| Compound | Symmetry | Case | Method | Remark | Result |
|---|---|---|---|---|---|
| 4H-SiC | #186 | Pb_C, 4H structure, uncharged defect at the h site of the C sublattice, mean over all directions | r2SCAN + T-matrix and Boltzmann transport | this method missed its lab check; rough, as it's largely extrapolated to long waves | κ_L at room temperature with 1 × 10²¹ defects/cm³ 31.9 W m⁻¹ K⁻¹ |
| C | Fd-3m | Ba on C's site, neutral, 1e20 defects/cm³ | HSE06 (partly with r2SCAN force constants) + T-matrix and Boltzmann transport | the same calculation in r2SCAN missed its lab check; from a small supercell, whose images affect the defect strongly | lattice thermal conductivity κ_L at room temperature in the mass-only approximation for defect scattering 549 W m⁻¹ K⁻¹; phonon thermal conductivity at room temperature with defect-induced force-constant changes but no mass difference 871 W m⁻¹ K⁻¹ |